Calculated properties

1. Sc₂RuCo(110) (space group Fm3̄m, cubic), 6.6-Å-thick slab: HSE12s vacuum work function 4.06 eV
2. KRh₂As₂(100) (space group I4/mmm, tetragonal), 7.9-Å-thick slab: HSE06 vacuum work function 4.17 eV
3. Mg₃Zr₄(101) (space group I4/mmm, tetragonal), 9.1-Å-thick slab: HSEsol vacuum work function 3.36 eV
4. La₂PdAs(001) (space group Cmcm, orthorhombic), 8.7-Å-thick slab: HSE06 vacuum work function 2.90 eV
5. Ca₇Pd₂Au₂(010) (space group Imm2, orthorhombic), 15.2-Å-thick slab: PBEsol vacuum work function 3.10 eV
6. SrY₂S₃(112̄0) (space group P3̄m1, trigonal), 4.0-Å-thick slab: r2SCAN vacuum work function 2.22 eV
7. MnP-type PdSi (space group Pnma), (110) surface, 4.4 Å film: r2SCAN vacuum work function 4.81 eV
8. ZrBi (space group P213), (001) surface, 8.6 Å film: HSE06 vacuum work function 3.92 eV